Simulation summary

[ωB97X-D3(BJ)] gaseous PMe2Ph⁺, doublet, cation of: dimethyl(phenyl)phosphine: shortest P–C bond length (central atom to ligand) = 1.750 angstrom, max. central atom-ligand distance d(P-C) = 1.795 angstrom, C-P-C bond angle (min.) = 112 °, max. bond angle C-P-C = 114 °